We ran hybrid DFT (HSE06) on a random solid solution of La2MgRh0.25Ti0.75O6 in P2_1/c and found that its calculated energy gap is 1.8 eV.